{"compound": "MnZnCd2In3", "space_group": "C2/m, No. 12", "method": "PBEsol", "remark": "without LO-TO splitting", "top zone-centre optical mode [cm-1]": 197}
{"compound": "Cd4OTe3", "space_group": "P3m1, No. 156", "method": "PBEsol", "remark": "without LO-TO splitting", "top zone-centre optical mode [cm-1]": 450}
{"compound": "ZrCo2P2", "space_group": "I4/mmm, No. 139", "method": "MACE-MPA-0 (machine-learned potential)", "remark": "without LO-TO splitting", "top zone-centre optical mode [cm-1]": 410}
{"compound": "CuCPS", "space_group": "R3m", "method": "AM05", "remark": "without LO-TO splitting", "top zone-centre optical mode [cm-1]": 1466}
{"compound": "Ga2ScB3N6", "space_group": "P-62m", "method": "PET-OMat-S+D3(BJ) (machine-learned potential)", "remark": "doubtful: it relaxed to a cell whose proportions differ from the given one's by over 8%; without LO-TO splitting", "top zone-centre optical mode [cm-1]": 1141}
{"compound": "PdNi2", "space_group": "P-3m1, No. 164", "method": "MACE-MPA-0 (machine-learned potential)", "remark": "without LO-TO splitting", "top zone-centre optical mode [cm-1]": 257}
{"compound": "BaTiH4", "space_group": "R-3m, No. 166", "method": "HISS", "remark": "without LO-TO splitting", "top zone-centre optical mode [cm-1]": 1602}
{"compound": "Sc2CrCo3", "space_group": "R-3m, No. 166", "method": "HSE06", "remark": "without LO-TO splitting", "top zone-centre optical mode [cm-1]": 332}
{"compound": "Co2Pd2Ni3", "space_group": "R3m, No. 160", "method": "EAM (force field)", "remark": "without LO-TO splitting", "top zone-centre optical mode [cm-1]": 303}
{"compound": "NbCo2Al3", "space_group": "P4/mmm", "method": "SevenNet-0 (machine-learned potential)", "remark": "without LO-TO splitting", "top zone-centre optical mode [cm-1]": 354}
{"compound": "La2CdZnSb2O2", "space_group": "P-4m2, No. 115", "method": "PBEsol", "remark": "without LO-TO splitting", "top zone-centre optical mode [cm-1]": 370}
{"compound": "Sc2Ir2Al", "space_group": "Immm, No. 71", "method": "PET-OMat-S (machine-learned potential)", "remark": "without LO-TO splitting", "top zone-centre optical mode [cm-1]": 383}
{"compound": "TaWN2", "space_group": "P-6m2, No. 187", "system": "-1.2% biaxial strain parallel to (0001)", "method": "PBEsol", "remark": "without LO-TO splitting", "top zone-centre optical mode [cm-1]": 562}
{"compound": "MnGa2S2Se2", "space_group": "P1, No. 1", "method": "PBEsol", "remark": "without LO-TO splitting", "top zone-centre optical mode [cm-1]": 336}
{"compound": "tetragonal CHN", "space_group": "I4mm, No. 107", "system": "2 GPa", "method": "LDA", "remark": "without LO-TO splitting", "top zone-centre optical mode [cm-1]": 2831}
{"compound": "FeCo2Pd", "space_group": "P4/mmm, No. 123", "method": "PBEsol", "remark": "without LO-TO splitting", "top zone-centre optical mode [cm-1]": 263}